Pd7 Sc3 (space group #12) by DFT (r2SCAN) -> interband ε2 (3 eV) 19, interband ε2 (5 eV) 8.7